Formula; System; Method; Remark; Result
non-crystalline InGaZnO4; Ga atom (bonded to 6 O at 1.92 to 2.09 Å), pristine structure from quench run 4; r2SCAN with semicore states; "such values missed their lab check; a learned potential made the glass"; ⁷¹Ga quadrupole coupling C_Q (eQV_zz/h) 14.2 MHz
acetic acid adsorbed on dried amorphous SiO2, with strained, exposed Si and 1.4 free OH per nm²; coverage 0.69 per nm², reacted: split into C2H3O2 (on Si) and H (on O), 1 O-H bond opened; ωB97M-V//r2SCAN+rVV10; "the same calculation in r2SCAN+rVV10 missed its lab check; one small patch, and a learned potential made the glass; the surface is metastable, as it has a lower form; other products may be lower"; energy change on reactive adsorption of the gas-phase molecule (negative if exothermic) -2.31 eV